[r2SCAN on HSE06 geometries] w-aluminum nitride, Mg on the Al site paired with a vacant N site (MgAl–VN), charge +1, spin 1/2, about Cs symmetry, nucleus: Al with 4 N at 1.86 to 1.92 Å, 2.97 Å from the atom with the most spin, mean of 2 alike: quadrupole coupling eQVzz/h of ²⁷Al = -3.39 MHz, net spin on the atom (in its Voronoi cell) = 0.004 electrons
[r2SCAN on HSE06 geometries] alpha-aluminium oxide, La on the Al site paired with Y on the Al site (LaAl–YAl), charge -1, spin 1/2, about C1 symmetry, nucleus: Al with 6 O at 1.80 to 1.99 Å, 4.72 Å from the atom with the most spin: quadrupole coupling eQVzz/h of ²⁷Al = -5.60 MHz, net spin on the atom (in its Voronoi cell) = 0.009 electrons